formula & symmetry & functional & remark & result \\
\hline
triclinic In$_{2}$NiGeO$_{6}$ & P1 & r²SCAN+U & the magnetic order is undecided & energy gain of the FM state over the most stable alternative spin configuration 0.0 meV per magnetic atom \\
tetragonal Fe$_{2}$ZnTe$_{4}$ & I$\bar{4}$ & r²SCAN+rVV10 & - & crystal density 5.62 g/cm3; formation energy with respect to competing phases 116 meV/atom; cohesive energy (E$_{coh}$) 3.19 eV per atom \\